First-principles data

Formula, Space group, Method, Remark, Net moment [μB/atom]
Li2SrBr4, P4122, HSEsol, -, 0.00
thorium vanadium oxide ThV₂O₇, "P2₁/m, no. 11", r²SCAN+U, -, 0.00
lithium zinc nitride Li₁₀Zn₈N₉, "P31m, no. 157", r2SCAN, -, 0.00
Cs3Ta6Sn2Sb4, C2/m, r²SCAN+rVV10, -, 0.00
Rb4La4Ta7ReO28, P1, r²SCANh, -, 0.00
AgInSi₂O₆, "C2/c, no. 15", HSE06, -, 0.00
IrIn2, Fddd, r2SCAN, -, 0.00
copper tin tantalum oxide Cu₃Sn₂Ta₂O₁₂, "Pn3̄, no. 201", r²SCAN+U, the magnetic order is undecided, 0.00
zinc tin oxide ZnSn₃O₇, "P1̄, no. 2", r2SCAN, -, 0.00
Sr₃Ga₂O₅Cl₂, "I4/mmm, no. 139", HSE06, -, 0.00
Sc₄SeS₂, "R3̄m, no. 166", r2SCAN, -, 0.00
copper magnesium nickel oxide CuMg₁₁Ni₁₂O₂₄, "Cm, no. 8", r²SCAN+U, -, 0.00
iridium silicide Ir₃Si₄, "I4₁22, no. 98", PBEsol, -, 0.00
Fe2As, P-62m, OFR2, -, 1.04
YAgPd6O8, Pm-3, r2SCAN, -, 0.00
rhombohedral K₂Sn₂O₃, -, r²SCAN+rVV10, -, 0.00